Computed values

formula	space group	functional	calculated band gap [eV]
MgMn₅O₂₄P₆Ti	#1	HSE06 hybrid DFT	1.63